Calculated properties

ordered Cd₀.₅Hg₀.₅S (112̄0) surface [R3m, no. 160], 6.2 Å slab by SCAN (remark: doubtful: it includes the strain energy of another functional's geometry) => surface energy 0.4 J/m²
ZnRh₂Ba (101̄0) surface [R3̄m, no. 166], 7.7 Å slab by r2SCAN+SOC (remark: doubtful: it includes the strain energy of another functional's geometry) => surface energy 1.3 J/m²